DFT results

gas-phase addition W((CH3)3CN)2(N(CH3)2)2 + H2 → WH((CH3)3CNH)((CH3)3CN)(N(CH3)2)2 by ωB97X-D3(BJ) -> q(W) (Hirshfeld, reactant 1) 0.65 e, length of the reacting H–H bond in the second reactant 0.76 Å, Mayer bond order for the H-H bond of the second reactant that undergoes reaction 1.00
gas-phase oxidative addition of HBr to W(CO)5 to form WHBr(CO)5 by ωB97X-D3(BJ) -> q(W) (Hirshfeld, reactant 1) 0.13 e, R_Br–H (reacting bond in reactant 2) 1.42 Å, Mayer's bond order for the reacting bromine-hydrogen bond in the second-listed reactant 0.99, Hirshfeld charge at the Br center of the second reactant -0.10 e